Within r²SCAN, Au solute atom at an Mo lattice site, coherent TB on (112), in cubic Mo [Im3̄m] is found to have a Bader charge of Au at the site nearest the fault plane of -1.16 e, a nearest-neighbor distance of Au on the site nearest the fault plane of 2.788 Å, a net atomic charge of Au from Bader analysis, far from the fault of -1.15 e, a nearest-neighbor distance of Au far from the fault of 2.799 Å and a relaxation volume Ω_rel in the bulk-like region distant from the fault of 1.6 Å³.

Within r²SCAN, an Au substitutional on Al (AuAl) in tetragonal CuAl₂ [I4/mcm] is found to have an Au Bader charge of -1.37 e, an Au magnetic moment of 0.0 μB, an Ω_rel of 1.3 Å³, a minimum Au-Al distance of 2.60 Å and a minimum Au-Cu distance of 2.69 Å.

an extra Au atom in amorphous W2N (relaxed from the largest voids, mean over sites) was studied in r²SCAN (remark: a learned potential made the glass), where its QTAIM charge of Au at the saddle point of the hop with the smallest migration barrier equals -0.79 e, its atoms-in-molecules (AIM) volume of Au at the saddle of the easiest diffusion jump equals 20.8 Å³, its local moment on the Au atom at the top of the lowest migration barrier equals 0.0 μB and its Au nearest-neighbor distance in the transition state of the easiest hop equals 2.39 Å.

Interstitial Au (Auᵢ) in tetragonal TiAlN₂ [I4₁/amd] (alloy with an ordered atomic arrangement) was studied in r²SCAN, where its Au Bader charge equals -0.41 e, its Au magnetic moment equals 0.0 μB, its Ω_rel equals 30.5 Å³, its minimum Au-N distance equals 1.96 Å, its minimum Au-Al distance equals 2.22 Å and its minimum Au-Ti distance equals 2.44 Å.

Within r²SCAN, Au diffusion by exchange with a vacancy in trigonal Ta₂N [P3̄1m] (on the Ta sublattice, in a pair with one Ta vacancy) is found to have a net atomic charge of Au from Bader analysis, lowest-energy state of -0.63 e, a local magnetic moment on Au in the most stable configuration of 0.0 μB, a defect-induced volume change upon relaxation, lowest-energy state of -1.3 Å³, a minimum Au-N distance in the ground state of 2.40 Å and a minimum Au-Ta distance in the ground state of 2.73 Å.

Au single atom on defective free-standing graphene with one C vacancy (relaxed adsorption geometry) was studied in r²SCAN+rVV10, where its q_Bader(Au) equals 0.26 e, its Hirshfeld magnetic moment of Au equals 0.39 μB, its total magnetic moment equals 1 μB and its shortest Au-C distance equals 2.03 Å.

Within r²SCAN, Au diffusion by exchange with a vacancy in cubic Al₃Sc [Pm3̄m] (on the Al sublattice, in a pair with one Al vacancy) is found to have a net atomic charge of Au from Bader analysis, lowest-energy state of -2.21 e, a local magnetic moment on Au in the most stable configuration of 0.0 μB, a defect-induced volume change upon relaxation, lowest-energy state of -0.1 Å³, a minimum Au-Al distance in the ground state of 2.84 Å and a minimum Au-Sc distance in the ground state of 2.94 Å.

one Au atom on free-standing monolayer 1H-WS2 with one S vacancy in the upper face (where it lands from below) was studied in r²SCAN+rVV10, where its q_Bader(Au) equals -0.11 e, its Hirshfeld magnetic moment of Au equals 0.68 μB, its total magnetic moment equals 1 μB and its shortest Au-S distance equals 2.32 Å.

Within r²SCAN, (111) cleavage through a layer of substitutional Au on Cu sites in cubic Cu [Fm3̄m] (Γ_Au = 4.52 nm⁻² (1 per 4 primitive 2D cells), cell charge q = 0, cut between atomic planes spaced by 2.06 Å, post-cleavage state with Au on the geometry-optimized surface) is found to have an Au Bader charge of -0.53 e, a minimum Au-Cu distance of 2.534 Å and a height of gold relative to the outermost substrate atom of 0.19 Å.

Au diffusion by exchange with a vacancy in tetragonal Mo₂N [I4₁/amd] (on the Mo sublattice, in a pair with one Mo vacancy) was studied in r²SCAN, where its Q_B(Au, TS) from Bader charge analysis equals -0.71 e, its magnetic moment of Au at the transition state equals 0.02 μB, its V_rel (saddle point) equals 3.6 Å³, its minimum Au-N distance at the transition state equals 2.47 Å and its minimum Au-Mo distance at the transition state equals 2.66 Å.

one Au adatom on free-standing monolayer 1H-MoS₂ with one Mo replaced by Re (relaxed adsorption geometry) was studied in r²SCAN+rVV10, where its q_Bader(Au) equals -0.12 e, its Hirshfeld magnetic moment of Au equals 0.00 μB, its total magnetic moment equals 0 μB and its shortest Au-S distance equals 2.61 Å.

Within r²SCAN+rVV10, one Au adatom on free-standing monolayer h-BN with a Stone-Wales defect (adsorption geometry, approach from the underside) (remark: the atom heals the defect) is found to have a q_Bader(Au) of -0.32 e, a Hirshfeld magnetic moment of Au of 0.55 μB, a total magnetic moment of 1 μB and a shortest Au-B distance of 2.18 Å.